{"compound": "surface reaction MoO(OH)Cl2(ads) → MoOCl2(ads) + OH(ads) on Mo/N-terminated β-Mo2N(001)", "method": "rev-vdW-DF2", "Mo-O distance in the transition state (breaking bond) [Å]": 3.17, "magnitude of the transition state's imaginary frequency (rigid slab) [cm-1]": 149, "net Bader charge on the adsorbate in the transition state [e]": -1.52, "zero-point correction to the forward barrier [eV]": -0.05}
{"compound": "single iridium adatom on iridium (111) with indium on a quarter of the top-layer lattice sites", "method": "transition-state theory on r2SCAN+rVV10", "remark": "not checked against measurements; the added element's arrangement is assumed", "rate per path of hopping in the easiest direction (25 °C) [s⁻¹]": 1.8e-05, "rate per path of hopping in the easiest direction (100 °C) [s⁻¹]": 0.044, "rate per path of hopping in the easiest direction (250 °C) [s⁻¹]": 320, "rate per path of hopping in the easiest direction (400 °C) [s⁻¹]": 43000}